Simulation summary

tetragonal Hf3Mn2Pd intermetallic [P4/mmm, tetragonal], +2% biaxial strain in the (110) plane by r2SCAN+rVV10 -> calculated bandgap 0.00 eV